Calculated properties

r2SCAN+rVV10 run on α-cristobalite SiO2(101) with 4.9 single silanols per nm², band of the O-H stretch of hydrogen-bonded OH bonded to Si (one mode per cell) at the reacting site after the step O-SiMe3* + InMe3 → O-InMe2* + SiMe4 (earlier: SiMe3(NMe2) binds at O-H and loses NMe2 as HNMe2), 1.6 nm² cell (remark: the product may have lower forms) finished: average interatomic distance in the bonds that stretch = 0.979 angstrom, Cartesian harmonic force constant k coupling the two atoms along their bond = 42.5 eV/Å², H···O hydrogen-bond length = 2.02 angstrom